Compound & Symmetry & System & Theory & Remark & Result \\
\hline
SiO$_2$-covered Si(110) & - & Si atom (bonded to 1 H at 1.52 Å, 1 O at 1.72 Å and 3 Si at 2.36 to 2.44 Å; bonded to the added H; 0.4 Å into the Si from the interface) at interstitial H (charge -1; 0.1 Å into the Si from the interface) in a stack & r2SCAN ΔSCF on HSE06 geometries & atoms' shifts narrowly missed their lab check; one small model of the interface; the frozen core made Si's shifts 12% too large in test molecules & core-level Si 2p binding-energy shift (relative to the same atom without the defect) -0.92 eV \\
SiO2 on the polar faces of 4H-SiC & - & Si atom (bonded to 1 O at 1.66 Å and 4 C at 1.87 to 2.01 Å; bonded to the added C; 0.3 Å into the 4H-SiC from the interface at the C face (000-1) of 4H-SiC) at interstitial C (charge -1; spin moment 1 μB; 2.2 Å into the 4H-SiC from the interface at the C face (000-1) of 4H-SiC) in a stack & PBEsol ΔSCF on HSE06 geometries & atoms' shifts narrowly missed their lab check; one small model of the interface; the mean of any spin-split line; the frozen core made Si's shifts 12% too large in test molecules & core-level Si 2p binding-energy shift (relative to the same atom without the defect) -0.16 eV \\
4H-SiC & - & vacant C site paired with H at an interstitial site, 4H polytype, charge -1, on the C site with 4 Si at 1.89 Å, atom: Si with 1 H at 1.64 Å and 3 C at 1.90 to 1.92 Å, 1.6 Å from the defect & HSE06 ΔSCF on r2SCAN geometries & such values missed their lab check; the frozen core may make Si's shifts 10 to 20% too large & core-level Si 2p binding-energy shift (relative to the same site in the perfect crystal) -1.49 eV; core-level Si 2p binding-energy shift (relative to the mean over Si's sites in the perfect crystal) -1.47 eV \\
Si & - & Sn on a lattice site paired with H at an interstitial site, charge -1, atom: Si with 1 H at 1.62 Å, 3 Si at 2.34 Å and 1 Sn at 2.70 Å, 1.6 Å from the defect & HSE06 ΔSCF on r2SCAN geometries & such values missed their lab check; one k-point can split like atoms by about 0.3 eV; the frozen core may make Si's shifts 10 to 20% too large; it gave Si-H's shift the wrong sign & core-level Si 2p binding-energy shift (relative to the perfect crystal) -0.52 eV \\
alpha-quartz SiO$_2$ & - & S-for-O substitution paired with a S-for-O substitution, charge 0, atom: Si with 3 O at 1.61 to 1.62 Å and 1 S at 2.09 Å, 2.1 Å from the defect & HSE06 ΔSCF on r2SCAN geometries & such values missed their lab check; the frozen core may make Si's shifts 10 to 20% too large & core-level Si 2p binding-energy shift (relative to the perfect crystal) -0.33 eV \\
HfSiO4 & I41/amd & Ge on Hf's site, charge 0, atom: Si with 4 O at 1.60 to 1.64 Å, 3.3 Å from the defect & HSE06 ΔSCF on r2SCAN geometries & such values missed their lab check; the frozen core may make Si's shifts 10 to 20% too large & core-level Si 2p binding-energy shift (relative to the perfect crystal) -0.52 eV \\
(001) silicon with HfO$_2$ over a nitrogen-containing SiO$_2$ interlayer & - & Si atom (bonded to 1 O at 1.72 Å and 2 Si at 2.44 Å; 0.0 Å from the defect's centre; at the Si/SiO2 interface at the channel's upper face) at a Si dangling bond (backed by two Si and one O) (charge -1; at the Si/SiO2 interface at the channel's upper face) in a stack & r2SCAN ΔSCF on HSE06 geometries & atoms' shifts narrowly missed their lab check; one small model of the interface; the frozen core made Si's shifts 12% too large in test molecules & core-level Si 2p binding-energy shift (relative to the same atom without the defect) -1.58 eV \\
beta-Si$_3$N$_4$ & - & vacant Si site paired with H at an interstitial site, charge -3, atom: Si with 4 N at 1.62 to 1.79 Å, 2.9 Å from the defect & r2SCAN ΔSCF & such values missed their lab check; the frozen core may make Si's shifts 10 to 20% too large & core-level Si 2p binding-energy shift (relative to the perfect crystal) -2.37 eV; initial-state part of the Si 2p shift (relative to the perfect crystal) -2.35 eV; final-state (screening) part of the Si 2p shift (relative to the perfect crystal) -0.02 eV \\